RhZr₃ (Cmcm, no. 63); r2SCAN; plasma energy: 3.1 eV; root mean square Fermi speed: 0.27 ×10⁶ m/s; coupling weighted logarithmic mean phonon energy: 13 meV; coupling weighted root mean square phonon energy: 15 meV; lambda times mean square phonon energy: 190 meV²; phonon energy below which half of lambda lies: 14 meV
Ir₅Mn (Cmmm, no. 65); PBEsol; plasma energy (carriers by spin, majority): 5.5 eV; states at Fermi level (carriers by spin, majority): 0.45 per eV per atom; electron phonon coupling lambda (carriers by spin, majority): 0.44; transport electron phonon coupling (carriers by spin, majority): 0.47; plasma energy (carriers by spin, minority): 4.0 eV; states at Fermi level (carriers by spin, minority): 0.31 per eV per atom
Sn₃ZnSr₂ (P6₃/mmc, no. 194); PBEsol + SOC; plasma energy (a): 1.6 eV; plasma energy (c): 1.2 eV
GaY₂P (Cmcm, no. 63); r2SCAN; plasma energy: 2.9 eV; root mean square Fermi speed: 0.43 ×10⁶ m/s; coupling weighted logarithmic mean phonon energy: 16 meV; coupling weighted root mean square phonon energy: 19 meV; lambda times mean square phonon energy: 110 meV²; phonon energy below which half of lambda lies: 17 meV
ordered TiGe₀.₇₅Si₀.₂₅ (P2₁/m, no. 11); r2SCAN; plasma energy: 2.0 eV; root mean square Fermi speed: 0.35 ×10⁶ m/s; states of both spins at Fermi level: 0.20 per eV per atom; electron phonon coupling lambda: 0.11; transport electron phonon coupling: 0.12; phonon energy below which half of the transport coupling lies: 26 meV
Ni3Sn-type Ni₃Zr; r2SCAN; plasma energy: 2.4 eV; root mean square Fermi speed: 0.23 ×10⁶ m/s; coupling weighted logarithmic mean phonon energy: 18 meV; coupling weighted root mean square phonon energy: 23 meV; lambda times mean square phonon energy: 77 meV²; phonon energy below which half of lambda lies: 22 meV
IrNiTi (P6₃/mmc, no. 194); PBEsol + SOC; plasma energy (a): 3.7 eV; plasma energy (c): 4.2 eV
NiCo₂ (Cmcm, no. 63); PBEsol; plasma energy (carriers by spin, majority): 4.9 eV; states at Fermi level (carriers by spin, majority): 0.16 per eV per atom; electron phonon coupling lambda (carriers by spin, majority): 0.063; transport electron phonon coupling (carriers by spin, majority): 0.061; plasma energy (carriers by spin, minority): 2.5 eV; states at Fermi level (carriers by spin, minority): 0.72 per eV per atom
SnZnLa (P6₃/mmc, no. 194); r2SCAN; plasma energy: 1.5 eV; root mean square Fermi speed: 0.40 ×10⁶ m/s; states of both spins at Fermi level: 0.15 per eV per atom; electron phonon coupling lambda: 0.11; transport electron phonon coupling: 0.11; phonon energy below which half of the transport coupling lies: 13 meV
InRhCa (Pnma, no. 62); r2SCAN; plasma energy (a): 4.0 eV; plasma energy (b): 4.8 eV; plasma energy (c): 4.2 eV
TaGe₂ (P6₂22, no. 180); PBEsol + SOC; plasma energy: 3.7 eV; root mean square Fermi speed: 0.45 ×10⁶ m/s; coupling weighted logarithmic mean phonon energy: 16 meV; coupling weighted root mean square phonon energy: 18 meV; lambda times mean square phonon energy: 170 meV²; phonon energy below which half of lambda lies: 16 meV
Zr5Al2C3 (R-3m); r2SCAN; plasma energy (a): 4.2 eV; plasma energy (c): 1.5 eV